First-principles data

Crystal	System	Functional	Cl–Ge–H valence angle [deg]
gaseous GeHMeCl2⁻	doublet, anion of: dichloro(methyl)germane	ωB97X-D3(BJ)	96